formula & symmetry & case & method & remark & result \\
\hline
a-InGaO (In:Ga = 1:2) & - & O atom (bonded to 1 In and 2 Ga at 1.87 to 2.19 Å), non-defective cell, melt-quench realization 6 & HSE06 on r²SCAN geometries & such values missed their lab check; a learned potential made the glass & quadrupole coupling C_Q of ¹⁷O 5.20 MHz \\
hydroxylated α-cristobalite SiO$_{2}$(101) (single silanols, 4.9 OH/nm²) & - & reaction O-Sn(NMe2)3* + H2 → O-SnH(NMe2)2* + HNMe2 (co-reactant's ligand exchange; following O-H* + Sn(NMe2)4 → O-Sn(NMe2)3* + HNMe2; the grafted Sn is bonded to one O of the surface), simulation cell of area 1.63 nm² & r²SCAN+rVV10 & - & highest occupied level of the slab (before the step, relative to vacuum) -5.10 eV; lowest unoccupied level of the slab (before the step, relative to vacuum) -1.63 eV; change in the cell's outward dipole (at the transition state, from the surface before the step) -0.18 e Å \\
GaAs & - & Se-H pair (Se$_\text{As}$–H$_\text{i}$), total magnetic moment 0 μB for q = +2 and 1 μB for q = +1, metastable configuration at q = +1 & DD-r²SCAN & one charge is never the lowest (negative U); the pair isn't bound at some charges; from an extrapolated curve; such barriers missed their lab check, and real ones can be far lower & classical capture barrier from the configuration-coordinate curves (electron capture at charge +2) 0.03 eV \\
Ag substituting for one Si atom at a depth of 5.0 Å in Si/Ti-terminated TiSi(210) & - & in the b < c < a setting & r²SCAN+rVV10 on rescaled rev-vdW-DF2 geometries & the same calculation in rev-vdW-DF2 missed its lab check on pure metals & substitution energy (Ag taken from solid Ag, Si returned to solid Si) 2.61 eV \\
Ag & Fm-3m & in shear on (110) along [001], other stresses relaxed & DFT-r2SCAN & - & shear modulus (at small strain) 42 GPa \\
BN & No. 216 & Mg-Si pair (Mg$_\text{B}$–Si$_\text{B}$), charge +1, spin 1/2, about Cs symmetry, nucleus: B with 4 N at 1.53 to 1.56 Å, 1.53 Å from the atom with the most spin, mean of 2 alike & PBEsol on HSE06 geometries & - & isotropic ¹¹B hyperfine coupling a -8.72 MHz; axial ¹¹B hyperfine coupling b (A∥ = a + 2b) 0.92 MHz; quadrupole coupling eQVzz/h of ¹¹B 0.26 MHz; net spin on the atom (in its Voronoi cell) 0.002 electrons \\
clean platinum (111) surface & - & ordered monolayer of the carboxylic acid C13H10O2 (R-COOH → RCOO* + ½ H2, R = biphenyl-4-yl), 4.28 molecules/nm², 2 per cell & BEEF-vdW on rev-vdW-DF2 geometries & this kind of calculation missed its lab check; such changes were mostly too negative & change in work function on coating -2.17 eV \\
N$_{2}$H$_{4}$ on hydroxylated wz-ZnO(0001) with 5.6 nm⁻² bridging OH & - & molecular adsorption, coverage 0.92 nm⁻² & r²SCAN+rVV10 & the slab has an unscreened polarization field; a bond of the surface opens & deformation energy of the surface 1.06 eV; deformation energy of the adsorbate 0.26 eV; interaction energy of the deformed adsorbate and surface -3.00 eV; nonlocal dispersion term of the adsorption energy -0.22 eV; zero-point energy change on adsorption 0.10 eV; highest harmonic wavenumber of the adsorbate 3460 cm-1 \\
GaN & - & Pt atom occupying a Ga lattice site (Pt$_\text{Ga}$), charge +2, spin 1/2, about Cs symmetry, nucleus: N with 1 Pt at 1.96 Å and 3 Ga at 2.01 to 2.03 Å, 1.96 Å from the atom with the most spin & r²SCAN on HSE06 geometries & - & quadrupole coupling eQVzz/h of ¹⁴N 4.04 MHz; net spin on the atom (in its Voronoi cell) 0.068 electrons \\
clean Si(001)-2×1 & - & band of the rock of SnH3 bonded to Ge (2 modes per cell) at the reacting site after the step SnH4(g) → SnH3* + H* (at neighbouring atoms of two dimers in one row (bare Ge and bare Ge)), 2.4 nm² cell & DFT-PBEsol & the product may have lower forms & harmonic wavenumber (intensity-weighted mean) 364 cm-1 \\
Rh & No. 225 & kink in a step parallel to the [011] direction on the (100) facet, vicinal model: unreconstructed (29 $\bar{5}$ 3), interkink distance = 10.7 Å, terrace width = 9.7 Å, Rh site average for coordination 8 within 3.20 Å & DFT-PBEsol & - & outward displacement from the bulk site (normal to the vicinal surface) -0.08 Å; mean change in its bond lengths from the bulk -1.3 %; centre of its occupied d states (relative to the Fermi level) -2.43 eV \\
a shorted capacitor of polar (Pca21) HfO2 (001) between Mo(110) electrodes & - & 8 cation planes thick, bcc Mo strained to fit the film, abrupt single-domain model, polarization counted from cubic fluorite, with 1 O removed for each outermost cation at its top interface & LDA on r²SCAN+rVV10 geometries & not checked against measurements; such voltages were far off in lab checks, mostly with the wrong sign & built-in voltage (top electron barrier minus bottom, at zero displacement field) -0.81 V \\
(0001) surface of InN, hydrogen-terminated away from the reaction site & - & reaction H2O(g) + CH3* → OH* + CH4(g) (exchange with a surface group; the molecule's H atom bonds to the surface group's C atom, and the rest of the molecule stays on the surface) at a surface In atom, H-covered to 0.75 monolayer, next to an H-covered In, 1.30 nm² periodic surface cell & r²SCAN+rVV10 & not checked against measurements & adsorption energy before reaction (negative if bound) -1.14 eV; reaction energy (from the separated reactants to the separated products) -1.00 eV; reaction energy (from the separated reactants to the adsorbed products, before desorption) -0.97 eV; desorption energy of the gaseous product -0.03 eV \\
gas-phase dissociative electron attachment e⁻ + SbMe2(tBu) → SbMe(tBu)⁻ + CH3 & - & - & CCSD(T)//ωB97X-D3(BJ) & not checked against measurements & thermochemical threshold energy at 0 K 1.44 eV \\
AlN:Y (P63mc, [Y] = 1.3×10²¹ cm⁻³, 2.78% of Al sites) & - & ordered doping, neutral 3m-symmetry centers, lattice parameters constrained to those of the undoped r2SCAN crystal & DFT-r2SCAN & not checked against measurements & mean nearest-neighbor distance of Y 2.155 Å; shortest nearest-neighbor distance of Y 2.141 Å; longest nearest-neighbor distance of Y 2.199 Å; displacement of Y from the lattice site 0.04 Å; mean nearest-neighbor distance of the replaced atom in the undoped host 1.891 Å \\
decomposition of MoN(CO)₂* to Mo(CO)₂* + N* on the Mo/N-terminated (001) surface of β-Mo₂N & - & - & harmonic transition-state theory on optB88-vdW//rev-vdW-DF2 & the same calculation in rev-vdW-DF2 missed its lab check on barriers & log10 of the forward rate constant in s⁻¹ (200 °C) 5.6; log10 of the forward rate constant in s⁻¹ (300 °C) 6.9; log10 of the forward rate constant in s⁻¹ (400 °C) 7.9 \\
perovskite (BaZrO$_{3}$)_8 cell with La occupying 1 and Li occupying 1 of the Ba positions & - & Pm-symmetry configuration, lowest in energy of those found, stress σ = 0, pseudocubic directions with c ≥ b ≥ a & r²SCAN+rVV10 & not checked against measurements; includes local shifts around the defects & mean polar displacement of Zr along a 0.000 Å; mean polar displacement of Zr along b 0.016 Å; mean polar displacement of Zr along c 0.028 Å \\
a-GaZnO (Ga:Zn = 1:1) & - & O atom (bonded to 2 Ga and 1 Zn; 2.37 Å from the defect) at an O vacancy (charge +2; the missing O was bonded to 2 Ga and 1 Zn; nearest metals Ga at 1.8 Å, Zn at 2.5 Å, Ga at 2.6 Å, Ga at 2.7 Å and Ga at 3.4 Å) & DFT-r2SCAN & not checked against measurements; a learned potential made the glass; includes a lasting rearrangement of the glass; without the cell's charged background, about 0.2 eV higher per unit of positive charge; with the core hole its sign may differ & initial-state O 1s binding-energy shift (relative to its element's mean in the defect-free film) 0.07 eV; initial-state O 1s binding-energy shift (relative to the same atom without the defect) 0.36 eV \\
gas-phase oxidative-addition pathway from Ru(CO)$_{3}$ + PH$_{3}$ to RuH(PH$_{2}$)(CO)$_{3}$ & - & - & ωB97M-V//ωB97X-D3(BJ) & this method missed its lab check on transition metals' reaction enthalpies & reaction enthalpy at 298 K -168.4 kJ/mol; Gibbs energy of reaction at 100 °C and 1 bar -109.1 kJ/mol; Gibbs energy of reaction at 200 °C and 1 bar -93.1 kJ/mol; Gibbs energy of reaction at 300 °C and 1 bar -77.2 kJ/mol; Gibbs energy of reaction at 400 °C and 1 bar -61.6 kJ/mol \\
CH$_{3}$CCH* → CH$_{3}$C* + CH* on Co/Si-terminated CoSi$_{2}$(110) & - & - & harmonic transition-state theory on rev-vdW-DF2 & this method missed its lab check on barriers & log10 of the forward rate constant in s⁻¹ (200 °C) -5.3; log10 of the forward rate constant in s⁻¹ (300 °C) -2.1; log10 of the forward rate constant in s⁻¹ (400 °C) 0.2; log10 of the backward rate constant in s⁻¹ (300 °C, per site at unit coverages) 0.2; log10 of the reaction probability per collision from the gas (300 °C) 0.0 \\
reactant complex of the gas-phase oxidative addition Ir(hfac)(CO) + HCl → IrH(hfac)Cl(CO) & - & singlet; hfac: hexafluoroacetylacetonate & PBE0-D3(BJ)//ωB97X-D3(BJ) & not checked against measurements & enthalpy at 298 K relative to the separated reactants -114.1 kJ/mol \\
gaseous As(NEt2)2(OH) & - & name: bis(diethylamino)(hydroxy)arsine & binary-encounter-Bethe (BEB) theory on Hartree-Fock orbitals with an ωB97M-V threshold & not checked against measurements & total electron-impact ionization cross section at 8 eV 0.0588 Å²; total electron-impact ionization cross section at 10 eV 0.512 Å²; total electron-impact ionization cross section at 12 eV 1.23 Å²; total electron-impact ionization cross section at 15 eV 3.37 Å²; total electron-impact ionization cross section at 20 eV 9.60 Å²; total electron-impact ionization cross section at 30 eV 19.5 Å² \\
a-InGaZnO (In:Ga:Zn = 2:3:1) & - & O atom (bonded to 2 In and 1 Ga; 3.11 Å from the defect) at an O vacancy (charge +2; the missing O was bonded to 2 In and 2 Ga; nearest metals Ga at 2.1 Å, In at 2.3 Å, Ga at 2.4 Å, In at 2.7 Å and Ga at 3.3 Å) & HSE06 on r²SCAN geometries & such values missed their lab check; a learned potential made the glass & quadrupole coupling C_Q of ¹⁷O -4.60 MHz \\
a-InZnO (In:Zn = 1:5) & - & Zn atom (with a share of the trapped electrons; neighbours O at 1.92 and 1.98 Å; nearest metal Zn at 2.49 Å; 3.0 Å from the defect) at interstitial H (charge -1; as a hydroxyl; nearest metals Zn at 2.4 Å, Zn at 2.4 Å, Zn at 2.4 Å, Zn at 2.6 Å and Zn at 2.7 Å) & LAK ΔSCF on r²SCAN geometries & not checked against measurements; a learned potential made the glass; metals trap two of the electrons, and in HSE06 such forms are almost never as stable as charge +1; includes a lasting rearrangement of the glass; without the cell's charged background, about 0.2 eV higher per unit of positive charge & core-level Zn 2p binding-energy shift (relative to its element's mean in the defect-free film) 0.70 eV \\